With DFT (r2SCAN), we obtain for the (110) surface of YMn4C4 (#87) a work function φ of 1.82 eV. Calculations on TaMoO (#4) with DFT (r2SCAN) yield an enthalpy of formation of -1.44 eV atom⁻¹.